BiSb3Te3 (No. 166) / r2SCAN+rVV10 / net magnetization 0.00 Bohr magnetons per atom
VTa3P4 (No. 25) / GGA-PBEsol / net magnetization 0.00 Bohr magnetons per atom